Benchmark for Rb2KAlF6 (Fm-3m)

### Lattice constant a
| source | value | notes |
|---|---|---|
| experiment | 8.689 Å | elpasolite, single crystal, 293 K, single-crystal X-ray diffraction |
| r²SCAN | 8.65 Å | calculated |
| GGA-PBEsol | 8.655 Å | calculated |

### Density
| source | value | notes |
|---|---|---|
| experiment | 3.554 g/cm³ | elpasolite, single crystal, 293 K, X-ray density, single-crystal X-ray diffraction |
| r²SCAN | 3.6 g/cm³ | calculated |
| HSE | 3.5 g/cm³ | calculated |
| GGA-PBEsol | 3.564 g/cm³ | calculated |